With r²SCAN+rVV10, we obtain for Ga2HgCsI8 [P-3, no. 147] a hole mass (in the ab plane) of 2.4 m_e and a hole mass (along c) of 7.0 m_e.
With r²SCAN+rVV10, we obtain for Na6Si2Se7 [C2/c, no. 15] a hole mass (at 19° from [10−1]) of 2.5 m_e, a hole mass (at 10° from [101]) of 7.7 m_e and a hole mass (along b) of 8.2 m_e.
With r2SCAN, we obtain for Mo3Ag2Te3O16 [C2, no. 5] a hole mass (at 12° from a) of 7.0 m_e, a hole mass (along b) of 8.6 m_e and a hole mass (at 12° from the normal to the ab plane) of 22 m_e.
Calculations on Sr2CmRuO6 [P21/c, no. 14] with r2SCAN yield a hole mass (at 12° from c) of 1.1 m_e, a hole mass (along b) of 1.2 m_e and a hole mass (at 12° from the normal to the bc plane) of 1.4 m_e.
Calculations on CsAtCl2 [R-3m, no. 166] with r²SCAN+rVV10 yield a hole mass (in the ab plane) of 2.0 m_e and a hole mass (along c) of 0.85 m_e.
With r²SCAN+U+rVV10, we obtain for MnCdPbCl6 [P-31c, no. 163] a hole mass (in the ab plane) of 2.1 m_e and a hole mass (along c) of 3.2 m_e.
Calculations on Tm2Ba3O5F2 [I4/mmm, no. 139] with r2SCAN yield a hole mass (in the ab plane) of 0.91 m_e.
Calculations on Y2K2TeS6 [C2/m, no. 12] with r²SCAN+rVV10 yield a hole mass (along b) of 1.1 m_e, a hole mass (at 3° from a) of 1.3 m_e and a hole mass (at 3° from the normal to the ab plane) of 14 m_e.